Calculated properties

Crystal	Symmetry	Functional	Result
tetragonal HgCd4Se5	I-4m2	Stillinger-Weber (force field)	c44 32.61 GPa; ν (Hill average) 0.273; polycrystalline P-wave velocity 3.817 km s⁻¹; S-wave velocity of the polycrystalline material 2.132 km s⁻¹; Θ_D (elastic) 233.4 K
GaAlNP	P3m1	PET-OMat-S (machine-learned potential)	c44 41.73 GPa; ν (Hill average) 0.275; Vickers hardness H_V from an empirical formula 7.857 GPa; polycrystalline P-wave velocity 6.740 km s⁻¹; S-wave velocity of the polycrystalline material 3.753 km s⁻¹; Θ_D (elastic) 494.6 K
cubic NaCs3Se	Pm-3m	DFT-PBEsol	c44 2.03 GPa; ν (Hill average) 0.281; polycrystalline P-wave velocity 2.258 km s⁻¹; S-wave velocity of the polycrystalline material 1.246 km s⁻¹; Θ_D (elastic) 101.7 K
tetragonal CdRhHf4	P4/mmm	PET-MAD-S 1.6 (machine-learned potential)	c44 80.73 GPa; ν (Hill average) 0.314; polycrystalline P-wave velocity 3.737 km s⁻¹; S-wave velocity of the polycrystalline material 1.946 km s⁻¹; Θ_D (elastic) 238.3 K
tetragonal PdNiLa2	P4/mmm	PET-OMat-S (machine-learned potential)	c44 7.09 GPa; ν (Hill average) 0.412; polycrystalline P-wave velocity 3.206 km s⁻¹; S-wave velocity of the polycrystalline material 1.237 km s⁻¹; Θ_D (elastic) 145.7 K
tetragonal ZnAlZr	I4mm	PET-MAD-S 1.6 (machine-learned potential)	c44 87.49 GPa; ν (Hill average) 0.327; polycrystalline P-wave velocity 5.062 km s⁻¹; S-wave velocity of the polycrystalline material 2.567 km s⁻¹; Θ_D (elastic) 330.7 K
RbCdAs	P4/nmm	DFT-PBEsol	c44 11.10 GPa; ν (Hill average) 0.250; polycrystalline P-wave velocity 2.941 km s⁻¹; S-wave velocity of the polycrystalline material 1.698 km s⁻¹; Θ_D (elastic) 183.3 K
tetragonal ZnPtSc	I4mm	PET-OMat-S (machine-learned potential)	c44 44.96 GPa; ν (Hill average) 0.332